According to PBEsol, Nb2Ni7 in C2/m has a DOS within ~0.2 eV of EF of 0.762 states/eV per atom.
At the rVV10 level, Ni2Se in Cmcm (+2% uniaxial strain along [001], other dimensions held) shows a DOS within ~0.2 eV of EF of 1.227 states/eV per atom, an E_strained − E_unstrained of 2.092 meV per atom and a uniaxial stress σ (positive in tension) of 2.020 GPa.
At the r2SCAN level, MoZn6 in Fm-3m shows a DOS within ~0.2 eV of EF of 0.609 states/eV per atom, an arithmetic mean of the Voigt and Reuss shear moduli of 50.98 GPa, a modulus of elasticity (Hill average) of 132.0 GPa, an elastic modulus C11 of 145.1 GPa, an elastic modulus C12 of 87.71 GPa and an elastic modulus C44 of 74.93 GPa.
At the vdW-DF-cx level, Ca2Ir3Sn in R-3m shows a DOS within ~0.2 eV of EF of 0.834 states/eV per atom.
At the PBEsol level, CrAg2 in Cmcm (remark: not the ground state) shows a DOS within ~0.2 eV of EF of 0.577 states/eV per atom, a near-EF spin polarization of 17.78 % and a largest local spin magnetic moment μ_spin of 3.622 μ_B.
At the HSE06 level, NiAs-type NbS (+3% uniaxial strain along [1-100], other dimensions held) shows a DOS within ~0.2 eV of EF of 0.541 states/eV per atom, a mean carrier speed at the Fermi energy of 6.592 10⁵ m/s, an E_strained − E_unstrained of 11.29 meV per atom and a uniaxial stress σ (positive in tension) of 7.979 GPa.
At the r2SCAN level, Pt4In3Sn in Fmmm (on the lattice of Pt4In3Ga) shows a DOS within ~0.2 eV of EF of 0.310 states/eV per atom, an arithmetic mean of the Voigt and Reuss shear moduli of 24.87 GPa, a modulus of elasticity (Hill average) of 71.61 GPa, a Poisson's ratio (Voigt–Reuss–Hill average) of 0.440, a longitudinal wave velocity of the polycrystalline aggregate of 3.908 km s⁻¹ and an isotropic aggregate VS of 1.281 km s⁻¹.
At the r²SCAN+SOC level, Co2Pd2Fe in I4mm shows a DOS within ~0.2 eV of EF of 0.732 states/eV per atom, a largest local spin magnetic moment μ_spin of 3.105 μ_B and a maximum absolute local orbital moment of 0.080 μ_B.
At the rMS-RPBEl level, Fe3CoMnNi in P4mm (+1.6% biaxial strain in the (001) plane) shows a DOS within ~0.2 eV of EF of 1.004 states/eV per atom, a near-EF spin polarization of -40.90 % and a largest local spin magnetic moment μ_spin of 2.917 μ_B.
At the mBEEF level, PdAuAg2Sn6 in P2 shows a DOS within ~0.2 eV of EF of 0.381 states/eV per atom.
At the TPSS level, MoWGe4 in Cmmm (at 12 GPa) shows a DOS within ~0.2 eV of EF of 0.188 states/eV per atom.
At the AM05 level, InZrCu4 in F-43m shows a DOS within ~0.2 eV of EF of 0.651 states/eV per atom.
At the LDA (VWN) level, ZrPdGe in P63mc shows a DOS within ~0.2 eV of EF of 0.289 states/eV per atom.
At the LDA level, orthorhombic Ti3Sn (at 12 GPa) shows a DOS within ~0.2 eV of EF of 0.837 states/eV per atom.
At the HSE06 level, RhRu6Pt in P-6m2 shows a DOS within ~0.2 eV of EF of 0.662 states/eV per atom, an arithmetic mean of the Voigt and Reuss shear moduli of 180.6 GPa, a modulus of elasticity (Hill average) of 462.1 GPa, an elastic modulus C11 of 616.5 GPa, an elastic modulus C12 of 205.1 GPa and an elastic modulus C13 of 203.9 GPa.
According to PBEsol, Ag7Al in Fmmm (+3% shear strain between [010] and [100]) has a DOS within ~0.2 eV of EF of 0.284 states/eV per atom, an E_strained − E_unstrained of 2.397 meV per atom and a shear stress τ of 1.618 GPa.